tetragonal Pd<sub>6</sub>FeMn (P4/mmm, No. 123); SevenNet-l3i5 (machine-learned potential); E<sub>form</sub> -0.1 eV/atom